Computed values

According to DFT-PBEsol, the band of the Zn-C stretch of CH2 bonded to C and Zn (one mode per cell) at the reacting site before the step ZnEt* → Zn* + Et* (earlier: ZnEt2 dissociates at its bond to Et) on uncovered (111) face of iridium (simulation cell of 1.0 nm²) has a mean length of the stretching bonds of 1.950 Å.
At the rev-vdW-DF2 level, Mn solute at the Mo(110)∥BLG coincidence-lattice interface (a single solute atom per 1.12 nm², 16:22 in-plane cell ratio, misoriented by 6.2°, graphene strained -0.1%/-2.6%) (remark: the same calculation in r2SCAN missed its lab check; an idealized interface, with no sites tried inside the graphene) shows a Rice-Wang change in the work of separation per solute atom (negative if embrittling) (solute on the graphene fracture surface) of 3.70 eV.
According to DFT-PBEsol, the solute Ru on the (111) surface of Rh (Fm-3m) (unreconstructed, with the B step (close-packed, with a triangular microfacet), on the vicinal (332) surface with terraces 12.3 Å wide, one Ru per 8.0 Å of step, with Ru in place of a top-layer Rh atom in the terrace's middle) (remark: converged only to about 0.04 eV) has a change in the work function from the clean surface's of 0.10 eV.
According to DFT-HSE06, a substitutional C impurity at the O site in periclase (MgO) (spin-polarized, total moment 0 μB at charge state +4 and 1 μB at charge state +3) (remark: it has rearranged away from the named sites; one charge is never the lowest (negative U); an unsure charge correction) has a transition level above valence band (+4/+3) of 2.21 eV and a transition level below conduction band (+4/+3) of 4.33 eV.
At the r2SCAN on r2SCAN+rVV10 geometries level, the reaction Ta-N + CH3OH → Ta-OCH3 + H-N of one molecule with one Ta-N bond in amorphous Ta3N5 (at one 2.09 Å bond picked as typical, with the attacked Ta bonded to 5 N, and the leaving N to 4 Ta at angles of 97°, 99° and 148° to the bond) (remark: the same calculation in r2SCAN+rVV10 missed its lab check on reaction energies; a learned potential made the glass; other bonds change too; the search is unsure in glasses with a metal; the molecule splits at another bond first; the attacked bond doesn't fully break) shows a reaction energy (from the free gas and the empty glass, negative if favourable) of 3.10 eV.
According to harmonic transition-state theory on RPBE//rev-vdW-DF2, the reaction TaCp(NH)* → Ta(Cp)* + NH* on N-terminated ε-TaN(10-11) (remark: no saddle was found on the path) has a log10 of the forward rate constant in s⁻¹ (200 °C) of 9.1, a log10 of the forward rate constant in s⁻¹ (300 °C) of 9.9, a log10 of the forward rate constant in s⁻¹ (400 °C) of 10.5 and a log10 of the backward rate constant in s⁻¹ (300 °C, per site at unit coverages) of 8.9.
According to DFT-r2SCAN, interstitial Ir in alpha-Al2O3 (R-3c) (charge +3) (remark: metastable, as the same atoms form a lower defect) has a Bader charge of Al (one atom 3.7 Å from the defect's centre) of 2.50 e.
At the r2SCAN+rVV10 level, the ligand transfer F* + Htfac → tfac* + HF (tfac = trifluoroacetylacetonate), which hands tfac to a top Li atom (originally bonded to 5 F) on LiF(100) (cell area 1.18 nm²) (remark: this method missed its lab check on barriers; a higher saddle may lie on the way; a lower path may exist; includes a rearrangement after desorption; the barrier may be largely the molecule's release from another site; the saddle may be that of another motion) shows an overall barrier (largest rise from any state to a later one, desorption included) of 1.96 eV.
At the DFT-HSE06 level, C on N's site next to P on Si's site in Si2N2O (Cmc21) (charge +1, spin 1/2, about C1 symmetry, nucleus: Si with 1 O at 1.69 Å and 3 N at 1.71 Å, 4.29 Å from the atom with the most spin) (remark: the isotropic part lacks core polarization) shows a principal ²⁹Si hyperfine value (smallest in size) of -3.23 MHz, a principal ²⁹Si hyperfine value (middle in size) of -3.32 MHz and a principal ²⁹Si hyperfine value (largest in size) of -5.53 MHz.
At the PBEsol on HSE06 geometries level, a pair made of an O vacancy defect and a substitutional Ge impurity at the Zr site in monoclinic ZrO2 (P2_1/c) (charge +1, spin 1/2, on the O site with 3 Zr at a mean 2.09 Å, about C1 symmetry, nucleus: O with 3 Zr at 2.10 to 2.20 Å, 2.45 Å from the atom with the most spin) (remark: this charge is never the stable one) shows an isotropic ¹⁷O hyperfine coupling a of -18.1 MHz, an axial ¹⁷O hyperfine coupling b (A∥ = a + 2b) of -6.01 MHz and a net spin on the atom (in its Voronoi cell) of 0.047 electrons.
At the TASK on r2SCAN geometries level, InAlP2 (P-4m2) with 3.12% of the P sites occupied by S (6.8×10²⁰ cm⁻³) (long-range-ordered alloy, regularly spaced neutral dopants, constrained to the pristine r2SCAN cell, no SO coupling) (remark: not checked against measurements; the band is ill-defined at some k-points; the sampled k-points may miss some valleys) shows a Fermi level above the conduction band edge of 0.142 eV.
At the RPBE//r2SCAN+rVV10 level, the reaction Ca(NMe2)2* → Ca vacancy + Ca(NMe2)2(g) at a top Ca atom (originally bonded to 7 F) on CaF2(111) (cell area 1.52 nm²) (remark: not checked against measurements; a state may be metastable) shows a desorption energy of the etch product of 2.69 eV.
According to r2SCAN+rVV10, Si/Ti-codoped ZrO2 in the antipolar Pbca phase, 6.25 cation% Si and 6.25 cation% Ti (relaxed lattice parameters and positions (zero stress), one Zr28Si2Ti2O64 SQS, no configurational averaging) has an effective coordination number of O of 3.1 and a mean bond length of O of 2.084 Å.
According to DFT-r2SCAN, V_O near the a-SiO2/a-InGaZnO4 interface, model 2 (0.4 angstroms inside the SiO2 (amorphous) from interface 1) (remark: one site in one model; includes a wider rearrangement of the stack; the same calculation in HSE06 missed its lab check) has a transition level above valence band of amorphous InGaZnO4 (+2/0) of 0.72 eV.
According to LAK on r2SCAN geometries, an O atom (bonded to 1 In and 3 Zn; 3.29 Å from the defect) at interstitial H (charge -1; as H on metal; nearest metals Zn at 1.7 Å, In at 1.9 Å, Zn at 2.9 Å, Zn at 3.4 Å and Ga at 3.5 Å) in amorphous multicomponent oxide with In, Ga and Zn cations in a mole ratio of 2:1:3 (remark: such values missed their lab check; a learned potential made the glass; usually not the lowest form at this charge; includes a lasting rearrangement of the glass) has a quadrupole coupling C_Q of ¹⁷O of 2.93 MHz.
According to r2SCAN ΔSCF on r2SCAN+rVV10 geometries, a C atom (bonded to H, O and 2 C) of intact adsorbed iPrOH on hydroxylated wurtzite ZnO(0001), with 5.6 bridging OH per nm² (coverage 0.92 per nm²) (remark: the slab has an unscreened polarization field; the slab's own field lowers the top's lines by roughly 0.2 eV against the substrate's; at best metastable, as a reacted form is lower; a bond of the surface opens) has a core-level C 1s binding energy (from the vacuum level of the adsorbate-free surface, calibrated to one measured line) of 290.09 eV.